transition-state theory on rev-vdW-DF2//r2SCAN+rVV10 predicts that bis(acetylacetonato)dicarbonylruthenium adsorbed on a full inhibitor layer of (dimethylamino)trimethylsilane (bound by SiMe3(NMe2) + H* → SiC3H9* + C2H7N; 0.7 per nm²) on SiOCH, modeled as methylated amorphous SiO2 with 2.8 Si-CH3 and 1.4 OH per nm² (1.45 nm² of surface per supercell) (remark: not checked against measurements; one patch of a glass that a learned potential made; the slab may have a lower form; with estimated vibrations) has a kB T² d ln k_des/dT for molecular desorption at 250 °C of 0.79 eV, a log10 of the molecular desorption rate constant in s⁻¹ at 150 °C of 9.3, a log10 of the molecular desorption rate constant in s⁻¹ at 250 °C of 11.1 and a log10 of the molecular desorption rate constant in s⁻¹ at 350 °C of 12.3.